DFT results

CaP7 in P2_1/c, p-type conduction
functional: r2SCAN with spin–orbit coupling
remark: The undoped crystal's own electrons and holes change the coefficient by 10 μV/K or more up to 10¹⁸ per cm³ at 900 K, and the second set's often at heavier doping and lower temperature too. Those values hang on the gap, and on giving electrons and holes the same relaxation time. r2SCAN usually makes a gap too narrow. HSE06 gives these bands a gap of 1.62 eV
max. power factor/τ (T = 300 K): 8.7 ×10¹⁰ W/(m K² s)
max. power factor/τ (T = 600 K): 18 ×10¹⁰ W/(m K² s)
max. power factor/τ (T = 900 K): 23 ×10¹⁰ W/(m K² s)

CuPt-type In0.5Ga0.5As, n-type carriers
functional: r2SCAN with spin–orbit coupling
remark: The undoped crystal's own electrons and holes change the coefficient by 10 μV/K or more up to 10¹⁸ per cm³ at 600 K and up to 10¹⁹ at 900 K, and the second set's often at heavier doping and lower temperature too. Those values hang on the gap, and on giving electrons and holes the same relaxation time. r2SCAN usually makes a gap too narrow. HSE06 gives these bands a gap of 0.38 eV
peak thermoelectric power factor per relaxation time at 300 K for a thermopower magnitude of 100 μV/K or more: 0.55 ×10¹⁰ W/(m K² s)
peak thermoelectric power factor per relaxation time at 600 K for a thermopower magnitude of 100 μV/K or more: 1.8 ×10¹⁰ W/(m K² s)
peak thermoelectric power factor per relaxation time at 900 K for a thermopower magnitude of 100 μV/K or more: 5.0 ×10¹⁰ W/(m K² s)

Hg2CdSe3 in Cc, n-type carriers
functional: r2SCAN with spin–orbit coupling
remark: The undoped crystal's own electrons and holes change the coefficient by 10 μV/K or more up to 10¹⁸ per cm³ at 300 K, up to 10¹⁸ at 600 K and up to 10¹⁹ at 900 K, and the second set's often at heavier doping and lower temperature too. Those values hang on the gap, and on giving electrons and holes the same relaxation time. r2SCAN can close a real gap
max. power factor/τ (T = 300 K): 0.57 ×10¹⁰ W/(m K² s)
max. power factor/τ (T = 600 K): 1.9 ×10¹⁰ W/(m K² s)
max. power factor/τ (T = 900 K): 4.0 ×10¹⁰ W/(m K² s)

Ba5OSe4 in I4, n-type carriers
functional: HSE06 with spin–orbit coupling
max. power factor/τ (T = 300 K): 10 ×10¹⁰ W/(m K² s)
max. power factor/τ (T = 600 K): 24 ×10¹⁰ W/(m K² s)
max. power factor/τ (T = 900 K): 38 ×10¹⁰ W/(m K² s)

Ca2Zr3O8 in C2/m, electrons
functional: r2SCAN with spin–orbit coupling
max. power factor/τ (T = 300 K): 5.7 ×10¹⁰ W/(m K² s)
max. power factor/τ (T = 600 K): 17 ×10¹⁰ W/(m K² s)
max. power factor/τ (T = 900 K): 31 ×10¹⁰ W/(m K² s)

ordered Hf0.875Zr0.125O2 in P-1, n-type carriers
functional: r2SCAN with spin–orbit coupling
max. power factor/τ (T = 300 K): 7.1 ×10¹⁰ W/(m K² s)
max. power factor/τ (T = 600 K): 13 ×10¹⁰ W/(m K² s)
max. power factor/τ (T = 900 K): 15 ×10¹⁰ W/(m K² s)

SmCuSn in P6_3mc, p-type conduction
functional: hybrid DFT (HSE06)
max. power factor/τ (T = 300 K): 0.23 ×10¹⁰ W/(m K² s)
max. power factor/τ (T = 600 K): 0.49 ×10¹⁰ W/(m K² s)
max. power factor/τ (T = 900 K): 1.7 ×10¹⁰ W/(m K² s)

BaPtF in R-3m, n-type carriers
functional: HSE06 with spin–orbit coupling
peak thermoelectric power factor per relaxation time at 600 K for a thermopower magnitude of 100 μV/K or more: 7.0 ×10¹⁰ W/(m K² s)
peak thermoelectric power factor per relaxation time at 900 K for a thermopower magnitude of 100 μV/K or more: 17 ×10¹⁰ W/(m K² s)

KSrAsO4·8H2O in I4_1md, n-type carriers
functional: HSE06 with spin–orbit coupling
max. power factor/τ (T = 300 K): 3.0 ×10¹⁰ W/(m K² s)
max. power factor/τ (T = 600 K): 8.5 ×10¹⁰ W/(m K² s)
max. power factor/τ (T = 900 K): 15 ×10¹⁰ W/(m K² s)

copper(I) azide (CuN3) in I4_1/amd, n-type carriers
functional: HSE06 with spin–orbit coupling
max. power factor/τ (T = 300 K): 10 ×10¹⁰ W/(m K² s)
max. power factor/τ (T = 600 K): 31 ×10¹⁰ W/(m K² s)
max. power factor/τ (T = 900 K): 49 ×10¹⁰ W/(m K² s)

SrBiF5 in C2/c, n-type carriers
functional: HSE06 with spin–orbit coupling
max. power factor/τ (T = 300 K): 8.5 ×10¹⁰ W/(m K² s)
max. power factor/τ (T = 600 K): 15 ×10¹⁰ W/(m K² s)
max. power factor/τ (T = 900 K): 21 ×10¹⁰ W/(m K² s)

La3BiO4Se3 in Amm2, holes
functional: r2SCAN with spin–orbit coupling
peak thermoelectric power factor per relaxation time at 300 K for a thermopower magnitude of 100 μV/K or more: 25 ×10¹⁰ W/(m K² s)

BaTe in Pm-3m, electrons
functional: r2SCAN with spin–orbit coupling
remark: The undoped crystal's own electrons and holes change the coefficient by 10 μV/K or more up to 10¹⁸ per cm³ at 900 K, and the second set's often at heavier doping and lower temperature too. Those values hang on the gap, and on giving electrons and holes the same relaxation time. r2SCAN usually makes a gap too narrow. HSE06 gives these bands a gap of 1.42 eV
max. power factor/τ (T = 300 K): 7.1 ×10¹⁰ W/(m K² s)
max. power factor/τ (T = 600 K): 25 ×10¹⁰ W/(m K² s)
max. power factor/τ (T = 900 K): 51 ×10¹⁰ W/(m K² s)

ordered Ba0.75Sr0.25S in Cmmm, p-type conduction
functional: HSE06 with spin–orbit coupling
peak thermoelectric power factor per relaxation time at 300 K for a thermopower magnitude of 100 μV/K or more: 24 ×10¹⁰ W/(m K² s)

La2HfO5 in C2/c, p-type conduction
functional: r2SCAN with spin–orbit coupling
max. power factor/τ (T = 300 K): 17 ×10¹⁰ W/(m K² s)
max. power factor/τ (T = 600 K): 23 ×10¹⁰ W/(m K² s)
max. power factor/τ (T = 900 K): 25 ×10¹⁰ W/(m K² s)

copper germanium selenide (Cu2GeSe3) in Cc, n-type carriers
functional: HSE06 with spin–orbit coupling
max. power factor/τ (T = 300 K): 5.5 ×10¹⁰ W/(m K² s)
max. power factor/τ (T = 600 K): 17 ×10¹⁰ W/(m K² s)
max. power factor/τ (T = 900 K): 28 ×10¹⁰ W/(m K² s)

rock-salt CdS in Fm-3m, electrons
functional: r2SCAN with spin–orbit coupling
remark: The undoped crystal's own electrons and holes change the coefficient by 10 μV/K or more up to 10¹⁸ per cm³ at 600 K and up to 10¹⁹ at 900 K, and the second set's often at heavier doping and lower temperature too. Those values hang on the gap, and on giving electrons and holes the same relaxation time. r2SCAN usually makes a gap too narrow. HSE06 gives these bands a gap of 1.23 eV
max. power factor/τ (T = 300 K): 6.5 ×10¹⁰ W/(m K² s)
max. power factor/τ (T = 600 K): 18 ×10¹⁰ W/(m K² s)
max. power factor/τ (T = 900 K): 32 ×10¹⁰ W/(m K² s)

ordered WSe0.5S1.5 in Pm, p-type conduction
functional: HSE06 with spin–orbit coupling
peak thermoelectric power factor per relaxation time at 300 K for a thermopower magnitude of 100 μV/K or more: 3.4 ×10¹⁰ W/(m K² s)
peak thermoelectric power factor per relaxation time at 600 K for a thermopower magnitude of 100 μV/K or more: 11 ×10¹⁰ W/(m K² s)
peak thermoelectric power factor per relaxation time at 900 K for a thermopower magnitude of 100 μV/K or more: 30 ×10¹⁰ W/(m K² s)

cadmium diarsenide (CdAs2) in I4_122, p-type conduction
functional: HSE06 with spin–orbit coupling
max. power factor/τ (T = 300 K): 12 ×10¹⁰ W/(m K² s)
max. power factor/τ (T = 600 K): 33 ×10¹⁰ W/(m K² s)
max. power factor/τ (T = 900 K): 52 ×10¹⁰ W/(m K² s)

Ba3Ti2O7 in Fmm2, p-type conduction
functional: r2SCAN with spin–orbit coupling
remark: The holes are so heavy that they may hop rather than move in bands, which the calculation assumes
max. power factor/τ (T = 300 K): 20 ×10¹⁰ W/(m K² s)
max. power factor/τ (T = 600 K): 32 ×10¹⁰ W/(m K² s)
max. power factor/τ (T = 900 K): 39 ×10¹⁰ W/(m K² s)

CaH2P2O7 in C2/c, electrons
functional: r2SCAN with spin–orbit coupling
max. power factor/τ (T = 300 K): 3.0 ×10¹⁰ W/(m K² s)
max. power factor/τ (T = 600 K): 8.5 ×10¹⁰ W/(m K² s)
max. power factor/τ (T = 900 K): 16 ×10¹⁰ W/(m K² s)

HgGeSe in P3m1, holes
functional: r2SCAN with spin–orbit coupling
remark: The undoped crystal's own electrons and holes change the coefficient by 10 μV/K or more up to 10¹⁹ per cm³ at 300 K, up to 10²⁰ at 600 K and up to 10²⁰ at 900 K, and the second set's often at heavier doping and lower temperature too. Those values, of which some even have their sign reversed, hang on the gap, and on giving electrons and holes the same relaxation time. r2SCAN usually makes a gap too narrow. HSE06 gives these bands a gap of 0.20 eV
max. power factor/τ (T = 300 K): 8.3 ×10¹⁰ W/(m K² s)
max. power factor/τ (T = 600 K): 19 ×10¹⁰ W/(m K² s)
max. power factor/τ (T = 900 K): 29 ×10¹⁰ W/(m K² s)

NdOBr in P4/nmm, electrons
functional: r2SCAN with spin–orbit coupling
max. power factor/τ (T = 300 K): 28 ×10¹⁰ W/(m K² s)
max. power factor/τ (T = 600 K): 69 ×10¹⁰ W/(m K² s)
max. power factor/τ (T = 900 K): 94 ×10¹⁰ W/(m K² s)

beryllium bromide (BeBr2) in Ibam, n-type carriers
functional: r2SCAN with spin–orbit coupling
peak thermoelectric power factor per relaxation time at 300 K for a thermopower magnitude of 100 μV/K or more: 3.5 ×10¹⁰ W/(m K² s)
peak thermoelectric power factor per relaxation time at 600 K for a thermopower magnitude of 100 μV/K or more: 31 ×10¹⁰ W/(m K² s)